Computed values

Within ωB97M-V/SMD//B3LYP-D4, aqueous OH⁻ etching of the Ge-O bond of Ge(OH)3-OH (explicit solvation by 3 further H2O, 1 mol dm⁻³ etchant, by an associative mechanism) (remark: this method missed its lab check) is found to have a free energy of activation ΔG_act (25 °C, max. rise from reactants or any prior minimum) of 43.4 kJ/mol, a log10 of the Eyring rate constant per bond (s⁻¹) at 25 °C and 1 M etchant of 5.2 and a log10 k_Eyring (second order, per bond, k in L mol⁻¹ s⁻¹, dilute limit, 25 °C) of 8.0. Within LC-ωPBE-D3(BJ)/SMD//B3LYP-D4, the aqueous cleavage of the Si-N bond of Si(NH2)2(OH)-NHSiH3 (a cluster model of silicon nitride) by HF2⁻ (2 further explicit waters, etchant at 1 mol/L, associative path) (remark: this method missed its lab check; probably overstates the barrier, as another protonated group would leave first; ωB97M-V's Si-N barriers are far below those from measured etch rates) is found to have a free energy of activation ΔG_act (25 °C, max. rise from reactants or any prior minimum) of 76.8 kJ/mol and a log10 of the Eyring rate constant per bond (s⁻¹) at 25 °C and 1 M etchant of -0.7.